First-principles data

Q: What does r2SCAN+rVV10 give for the reaction ZnEt2 → ZnEt* + Et* (dissociative adsorption) on adsorbate-free TiN(100) (surface supercell of 1.16 nm²)?
A: The Zn-C distance at the transition state (a bond that the reaction breaks) is 2.68 Å and the lower bound on the transition state's imaginary frequency is 34 cm-1.